Calculated properties

Within PBE, trigonal ILiNiO₆ (space group P312) is found to have an electron band mass of 2.69 m_0.